## Tl2Au4S3 [Pmmn]
r2SCAN results
gap slope with pressure: -53.1 meV/GPa
calculated gap slope with log volume: 1.41 eV
calculated least direct gap slope with log volume: 1.41 eV
hydrostatic bulk modulus: 26.6 GPa

## Zn(O2)F2 [P2/c]
r2SCAN+rVV10 results
gap slope with pressure: -27.7 meV/GPa
calculated gap slope with log volume: 0.56 eV
calculated least direct gap slope with log volume: 0.51 eV
log moment slope with log volume: 0.01
hydrostatic bulk modulus: 20.0 GPa

## CuCoCrO4 [P4_122]
r2SCAN+U results
gap slope with pressure: 7.1 meV/GPa
calculated gap slope with log volume: -1.32 eV
calculated least direct gap slope with log volume: -2.16 eV
log moment slope with log volume: 0.94
hydrostatic bulk modulus: 186 GPa

## CaCu2F6 [C2/m]
r2SCAN results
gap slope with pressure: -26.6 meV/GPa
calculated gap slope with log volume: 1.39 eV
calculated least direct gap slope with log volume: 1.24 eV
log moment slope with log volume: -0.04
hydrostatic bulk modulus: 52.2 GPa

## BaSr(SeO4)2 [R-3]
r2SCAN results
gap slope with pressure: 38.1 meV/GPa
calculated gap slope with log volume: -1.68 eV
calculated least direct gap slope with log volume: -1.68 eV
hydrostatic bulk modulus: 44.2 GPa

## Sr5Mn2N6 [C2/c]
r2SCAN results
gap slope with pressure: -31.7 meV/GPa
calculated gap slope with log volume: 2.52 eV
calculated least direct gap slope with log volume: 2.19 eV
log moment slope with log volume: 0.84
hydrostatic bulk modulus: 79.5 GPa

## YInGa2S6 [C2/c]
r2SCAN results
gap slope with pressure: 73.2 meV/GPa
calculated gap slope with log volume: -4.94 eV
calculated least direct gap slope with log volume: -4.58 eV
hydrostatic bulk modulus: 67.5 GPa

## TiSnF6 [Fm-3m]
r2SCAN results
gap slope with pressure: -169 meV/GPa
calculated gap slope with log volume: 9.43 eV
calculated least direct gap slope with log volume: 9.43 eV
hydrostatic bulk modulus: 55.9 GPa